Simulation summary

DFT-PBE gives GdPt7 in Fm-3m a magnetization M of 0.9 μ_B/atom. DFT-r2SCAN gives PaAl3 in R-3m a magnetization M of 0.0 μ_B/atom. r2SCAN+U predicts that TlFeCrO5 in Ima2 has a magnetization M of 0.0 μ_B/atom. DFT-r2SCAN gives K2NpF6 in P-62m a magnetization M of 0.0 μ_B/atom. DFT-r2SCAN gives Na4Mg(CN2)3 in Im-3m a magnetization M of 0.0 μ_B/atom. r2SCAN+rVV10 gives CsAuBrCl2 in I4/mcm a magnetization M of 0.0 μ_B/atom. DFT-r2SCAN gives YFe3 in Pm-3m a magnetization M of 1.7 μ_B/atom. In the lab, YFe3 (R-3m) shows a saturation moment per atom of 1.25 μB. r2SCAN+rVV10 predicts that La2GeCl2 in R-3m has a magnetization M of 0.0 μ_B/atom. DFT-PBE gives RbVN2 in I-42d a magnetization M of 0.0 μ_B/atom. r2SCAN+rVV10 gives Ba2OTe in P4/nmm a magnetization M of 0.0 μ_B/atom. DFT-r2SCAN predicts that NaInTeSe in P63/mmc has a magnetization M of 0.0 μ_B/atom. DFT-r2SCAN predicts that LuB3O6 in P21 has a magnetization M of 0.0 μ_B/atom.